Computed values

| crystal | case | theory | shortest interfacial N–Ru bond, adsorbate N to surface Ru [Å] | intramolecular N–H bond length of the adsorbed species [Å] | length of the N–N bond in the adsorbed state [Å] |
|---|---|---|---|---|---|
| N2H4 on CH2CHCHCH2/Ru(0001) at a precoverage of 2.0 CH2CHCHCH2/nm² | surface cell area 1.02 nm² | rev-vdW-DF2 | 2.20 | 1.03 | 1.47 |